1. Au₃AgCa₂Ge₂S₄Se₄ (P2): HSE06 hybrid DFT (remark: doubtful: the cell and its end members may not have kept one structure) E_mix (ref. CaAu₂GeS₂Se₂ and CaAg₂GeS₂Se₂, both C2) 3.861 meV per atom